Q: What does r2SCAN+D4 give for Bi2AsSeS (space group C2/m) (remark: doubtful: it includes the strain energy of another functional's geometry)?
A: The energy of mixing from Bi2AsS2 and Bi2AsSe2 in the C2/m structure is -0.807 meV/atom.

Q: What does PBEsol+SOC give for Bi$_{4}$As$_{2}$Se$_{3}$S (space group Cm) (remark: doubtful: it includes the strain energy of another functional's geometry)?
A: The energy of mixing from Bi2AsS2 and Bi2AsSe2 in the C2/m structure is 1.219 meV/atom.